First-principles data

formula, case, method, remark, result
Pd(111) with one Pd atom 2.3 Å below the surface replaced by Ti, -, BEEF-vdW on rescaled rev-vdW-DF2 geometries, the same calculation in rev-vdW-DF2 missed its lab check on pure metals, energy to replace one palladium atom with titanium using the elemental solids as reservoirs -3.37 eV; segregation energy E_seg with respect to the same type of site at a depth of 4.5 Å (negative if this site is favoured) -0.22 eV
single B-for-Co substitution 1.9 Å under the mixed Co–Si termination of CoSi2(110), -, rev-vdW-DF2, this method missed its lab check on pure metals, "substitution energy of B for Co (B referenced to gas-phase BH3 minus 3/2 H2, Co to ferromagnetic bulk Co) 0.34 eV; segregation energy E_seg with respect to the same type of site at a depth of 3.8 Å (negative if this site is favoured) -0.27 eV"
Ir(111) with one Ir atom 4.4 Å below the surface replaced by Pd, -, RPBE on rescaled rev-vdW-DF2 geometries, the same calculation in rev-vdW-DF2 missed its lab check on pure metals, energy to replace one iridium atom with palladium using the elemental solids as reservoirs 0.44 eV
single Hf-for-Al substitution 4.2 Å under the mixed Al–Ni termination of NiAl(110), -, r²SCAN+rVV10 on rescaled rev-vdW-DF2 geometries, the same calculation in rev-vdW-DF2 missed its lab check on pure metals, energy to replace one aluminum atom with hafnium using the elemental solids as reservoirs 0.90 eV
boron in place of an tantalum atom in amorphous Ru50Ta50, "sample mean, one value per site", DFT-r2SCAN, not checked against measurements; a learned potential made the glass; only 2 sites gave a value, substitution energy relative to bulk B and bulk Ta 1.14 eV
Br in place of one Si atom in the top plane of the Ru/Si-terminated CsCl-type RuSi(110) surface, Br moves off-site on relaxation, BEEF-vdW on rescaled rev-vdW-DF2 geometries, the same calculation in rev-vdW-DF2 missed its lab check on pure metals, formation energy of substitutional Br on the Si site relative to HBr(g) − 1/2 H2(g) and Si(s) 0.26 eV; segregation energy E_seg with respect to the same type of site at a depth of 4.2 Å (negative if this site is favoured) -4.93 eV
Ge_Ni in the outermost plane of δ-Ni2Si(100) (Ni termination), "shortest axis b, longest axis c", rev-vdW-DF2, this method missed its lab check on pure metals; the clean slab may be magnetic, substitution energy of Ge for Ni relative to solid Ge and ferromagnetic bulk Ni -0.27 eV
Ti(0001) with one Ti atom 2.2 Å below the surface replaced by Ru, -, r²SCAN+rVV10 on rescaled rev-vdW-DF2 geometries, "the same calculation in rev-vdW-DF2 missed its lab check on pure metals; magnetic, but relaxed without spin; run without spin, though it may be magnetic; a whole plane shifted sideways, so it may depend on the slab's size", energy to replace one titanium atom with ruthenium using the elemental solids as reservoirs -0.59 eV; segregation energy E_seg with respect to the same type of site at a depth of 4.5 Å (negative if this site is favoured) -0.09 eV
substitutional Al at the Si site 0.3 Å below the Ni/Si-terminated NiSi(111) surface, "shortest axis b, longest axis c", rev-vdW-DF2, this method missed its lab check on pure metals, energy to replace one silicon atom with aluminum using the elemental solids as reservoirs -0.18 eV; segregation energy E_seg with respect to the same type of site at a depth of 4.9 Å (negative if this site is favoured) -0.08 eV
single In-for-Nb substitution 1.2 Å under the terminating Si plane of NbSi2(10-12), In moves off-site on relaxation, r²SCAN+rVV10 on rescaled rev-vdW-DF2 geometries, the same calculation in rev-vdW-DF2 missed its lab check on pure metals, substitution energy E_sub with InH3 gas minus 3/2 H2 as the In reservoir and solid Nb as the Nb reservoir -0.42 eV; segregation energy E_seg with respect to the same type of site at a depth of 4.1 Å (negative if this site is favoured) -2.79 eV
Zn substituting for one Ru atom 3.9 Å beneath the stepped Ru(10-15) surface, -, RPBE on rescaled rev-vdW-DF2 geometries, the same calculation in rev-vdW-DF2 missed its lab check on pure metals, energy to replace one ruthenium atom with zinc using the elemental solids as reservoirs 0.39 eV
W substituting for one Si atom in the outermost atomic layer of Si-terminated IrSi(011), "shortest axis b, longest axis c", BEEF-vdW on rescaled rev-vdW-DF2 geometries, the same calculation in rev-vdW-DF2 missed its lab check on pure metals, energy to replace one silicon atom with tungsten using the elemental solids as reservoirs 2.97 eV
single C-for-Ni substitution 3.8 Å under the terminating Si plane of NiSi2(111), C moves off-site on relaxation, rev-vdW-DF2, "this method missed its lab check on pure metals; a whole plane shifted sideways, so it may depend on the slab's size", "C-for-Ni replacement energy (reservoirs: gaseous CH4 minus 2 H2, ferromagnetic bulk Ni) 5.00 eV"
Pt substituting for one Mo atom 0.7 Å beneath the stepped Mo(321) surface, -, BEEF-vdW on rescaled rev-vdW-DF2 geometries, the same calculation in rev-vdW-DF2 missed its lab check on pure metals, energy to replace one molybdenum atom with platinum using the elemental solids as reservoirs -0.70 eV; segregation energy E_seg with respect to the same type of site at a depth of 4.0 Å (negative if this site is favoured) -1.04 eV
rhodium in place of an tantalum atom in amorphous Ta36Si14N50, "sample mean, one value per site", DFT-r2SCAN, not checked against measurements; a learned potential made the glass; only 1 site gave a value, substitution energy relative to bulk Rh and bulk Ta 1.09 eV
substitutional Ru on one Si site 3.2 Å below the Si-terminated Mo3Si(110) surface, -, RPBE on rescaled rev-vdW-DF2 geometries, the same calculation in rev-vdW-DF2 missed its lab check on pure metals, energy to replace one silicon atom with ruthenium using the elemental solids as reservoirs 1.69 eV
iridium in place of an molybdenum atom in amorphous Mo2C, "sample mean, one value per site", PBEsol on r²SCAN geometries, not checked against measurements; a learned potential made the glass, substitution energy relative to bulk Ir and bulk Mo 0.21 eV
I in place of one Si atom 5.1 Å below the Si-terminated PtSi(011) surface, axes b < a < c, BEEF-vdW on rescaled rev-vdW-DF2 geometries, the same calculation in rev-vdW-DF2 missed its lab check on pure metals, formation energy of substitutional I on the Si site relative to HI(g) − 1/2 H2(g) and Si(s) 3.63 eV
Pt in place of one Cu atom 5.4 Å below the Cu(100) surface, -, r²SCAN+rVV10 on rescaled rev-vdW-DF2 geometries, the same calculation in rev-vdW-DF2 missed its lab check on pure metals, energy to replace one copper atom with platinum using the elemental solids as reservoirs -0.62 eV
one Ag atom replacing one Si atom 0.5 Å under the Si-terminated (112) face of MoSi2 in its tetragonal form, -, rev-vdW-DF2, this method missed its lab check on pure metals, energy to replace one silicon atom with silver using the elemental solids as reservoirs 0.55 eV; segregation energy E_seg with respect to the same type of site at a depth of 4.4 Å (negative if this site is favoured) -2.37 eV
single S-for-Al substitution 4.3 Å under the mixed Al–Rh termination of RhAl(110), -, rev-vdW-DF2, this method missed its lab check on pure metals, "E_sub (S from H2S(g) − H2(g), Al to Al(s)) 3.65 eV"
substitutional Ag at the Sc site 2.6 Å below the Al/Sc-terminated Al3Sc(111) surface, -, rev-vdW-DF2, this method missed its lab check on pure metals, energy to replace one scandium atom with silver using the elemental solids as reservoirs 2.09 eV; segregation energy E_seg with respect to the same type of site at a depth of 4.9 Å (negative if this site is favoured) -0.62 eV
substitutional W on one Al site 4.0 Å below the Al-terminated Al3Ta(110) surface, -, BEEF-vdW on rescaled rev-vdW-DF2 geometries, the same calculation in rev-vdW-DF2 missed its lab check on pure metals, energy to replace one aluminum atom with tungsten using the elemental solids as reservoirs 1.61 eV
substitutional As at the Si site 4.4 Å below the Co/Si-terminated CoSi(100) surface, -, rev-vdW-DF2, this method missed its lab check on pure metals; the clean slab may be magnetic, substitution energy E_sub with AsH3 gas minus 3/2 H2 as the As reservoir and solid Si as the Si reservoir 0.58 eV